When YTiPt6 [P4/mmm] is calculated with PBEsol + spin-orbit coupling, the Drude plasma frequency is 3.2 eV, the r.m.s. band velocity at the Fermi level is 0.37 ×10⁶ m/s, the DOS at E_F summed over both spin channels is 0.45 per eV per atom, the electron-phonon coupling parameter λ_ep is 0.17, the λ_tr is 0.18 and the phonon energy at which the cumulative transport electron-phonon coupling reaches half its total is 14 meV.

When holes in CuP2 [P21/c] is calculated with r2SCAN + spin-orbit coupling (remark: The undoped crystal's own electrons and holes change the coefficient by 10 μV/K or more up to 10¹⁸ per cm³ at 900 K, and the second set's often at heavier doping and lower temperature too. Those values hang on the gap, and on giving electrons and holes the same relaxation time. r2SCAN usually makes a gap too narrow. HSE06 gives these bands a gap of 1.52 eV), the peak relaxation-time-normalized power factor at room temperature is 27 ×10¹⁰ W/(m K² s), the peak relaxation-time-normalized power factor at 600 K is 64 ×10¹⁰ W/(m K² s) and the peak relaxation-time-normalized power factor at 900 K is 88 ×10¹⁰ W/(m K² s).

When cristobalite-type BAsO4 is calculated with r²SCAN, the one-dimensional r.m.s. amplitude of vibration of boron atoms at 0 K is 0.051 Å, the one-dimensional r.m.s. amplitude of vibration of arsenic atoms at 0 K is 0.034 Å and the one-dimensional r.m.s. amplitude of vibration of oxygen atoms at 0 K is 0.055 Å.

We ran r²SCAN on RuO2F [#52] (at T = 600 K) and found that its ω at 50% κ_ph accumulation is 61 cm-1 and its ω at 90% κ_ph accumulation is 216 cm-1.

We ran r²SCAN on AgAuGa2O4 [#187] (at T = 600 K) and found that its κ_L ∥ a (within one 100 nm grain) is 7.1 W/(m K), its lattice thermal conductivity κ_L of an individual 100 nm crystallite along the b axis is 7.1 W/(m K) and its c-axis lattice thermal conductivity of a single 100 nm grain is 5.0 W/(m K).

When Sr6Co(CN2)2N3 [#18] is calculated with r²SCAN, the maximum phonon wavenumber is 2063 cm-1, the highest zone-centre LO frequency is 2063 cm-1, the ⟨ω_ph⟩ is 368 cm-1, the Θ_D from the first moment of the phonon DOS is 707 K, the widest gap in the phonon density of states is 728 cm-1 and the ZPVE is 68.5 meV/atom.

When In3AlAs4 [P-43m] is calculated with r2SCAN+rVV10 and r2SCAN, the peak center of the strongest Raman line is 215 cm-1, the percent of the area under the Raman spectrum due to the strongest band is 47, the scattering efficiency of the strongest Raman-active phonon is 4300 ×10⁻⁹ per cm per sr, the total Raman scattering efficiency is 9100 ×10⁻⁹ per cm per sr and the Tr(ε_∞)/3 is 10.96.

When hole carriers in Sc2Ir5SiB2 [#127] is calculated with HSE06 + spin-orbit coupling, the Seebeck coefficient α for a doping density of 1e+18/cm³ at 600 K is -31 μV/K, the Seebeck coefficient α for a doping density of 1e+19/cm³ at 600 K is -31 μV/K, the Seebeck coefficient α for a doping density of 1e+20/cm³ at 600 K is -31 μV/K and the Seebeck coefficient α for a doping density of 1e+21/cm³ at 600 K is -38 μV/K.